DFT results

Task: estimate the DFT (r2SCAN) result for silver diffusion along the Σ5 (210)[001] symmetric tilt grain boundary in fcc copper (remark: this method missed its lab check).
Answer: energy difference between substitutional Ag and the most stable state of Ag there 0.00 eV, relative energy of the substitutional Ag–vacancy pair on Cu sites, referenced to the most stable Ag state there 0.11 eV and relative stability of the Ag interstitial/interstitialcy (energy above the lowest-energy Ag state there) 0.25 eV